AgIn₂F₇ (R-3m) | AK13 | calculated band gap: 2.19 eV
CaFeOTe (P21/m), +1% biaxial strain in the (001) plane | r2SCAN meta-GGA | net magnetization: 0.00 μB per atom
PAt₃ (R-3), +1.5% biaxial strain in the (0001) plane | DD-PBE0 | calculated direct gap E_g,dir: 1.747 eV
W₅Se₈ (C2/m) | DFT (PBEsol) | electronic DOS in a window of about ±0.4 eV centered on the Fermi energy: 0.525 states/eV per atom
Mo3Ru3Ga2 (R3m), +3% biaxial strain in the (0001) plane | r2SCAN meta-GGA | electronic DOS in a window of about ±0.2 eV centered on the Fermi energy: 0.331 states/eV per atom | E_strained − E_unstrained: 32.21 meV atom⁻¹ | half-trace of the in-plane stress tensor (compression negative): 11.38 GPa
Al₂Se₅ (C2/m), at 4.5 GPa | r2SCAN+rVV10 | cell volume per atom: 21.9 Å³/atom
Sc₂In₃AlN₆ (P3m1) | PET-MAD-S 1.6 (machine-learned potential) (remark: without LO-TO splitting) | highest phonon wavenumber at q = 0 (without LO–TO splitting): 660 cm-1
Mn₅Te₄ (I4/m), spins ferromagnetic | DFT (PBEsol) (remark: doubtful: it relaxed to a cell whose proportions differ from the given one's by over 8%) | E_f: -0.04 eV atom⁻¹
PdAl₃Bi₃ (I4mm) | DFT-LDA (remark: doubtful) | electronic DOS in a window of about ±0.2 eV centered on the Fermi energy: 0.525 states/eV per atom
VRh₂Ga (I4/mmm) | TASK | net magnetization: 0.29 μB per atom
Zn₄Ag₄Bi₃Sb (I4mm) | DFT-LDA | cell volume per atom: 19.7 Å³/atom
Al₆Se₅S (P3m1), at 0.5 GPa | PBEsol+D3(BJ) | hole effective mass (harmonic mean over directions): 0.490 m₀